{"compound": "ordered Sn0.5Si0.5O2", "space_group": "Pc", "system": "neutral Sn vacancy defect (v_Sn), 24 atoms per supercell, pure elements as reference", "method": "r2SCAN", "defect formation enthalpy ΔHf [eV]": 10.0}